PBE0-D3(BJ)//ωB97X-D3(BJ) predicts that the gas-phase dissociative ionization e⁻ + SiMe(OEt)3 → SiMe(OEt)2⁺ + OEt + 2 e⁻ (remark: not checked against measurements; a structure keeps a stray imaginary mode) has a thermodynamic threshold (T = 0 K) of 10.72 eV.

r2SCAN-D4//ωB97X-D3(BJ) predicts that Cl atom elimination from GaClBr upon gas-phase electron capture to leave the GaBr⁻ anion (remark: not checked against measurements) has a thermodynamic threshold (T = 0 K) of 1.86 eV.

B2GP-PLYP-D3(BJ)//ωB97X-D3(BJ) gives dissociative electron ionisation of an isolated IrBr(CO) molecule into IrBr⁺, neutral CO and 2 outgoing electrons (remark: not checked against measurements) a thermodynamic threshold (T = 0 K) of 11.51 eV.

ωB97M-V//ωB97X-D3(BJ) predicts that the dissociative (e,2e) reaction of gas-phase MoO₂Br leading to neutral MoO₂ and the Br⁺ ion (remark: not checked against measurements) has a thermodynamic threshold (T = 0 K) of 15.53 eV.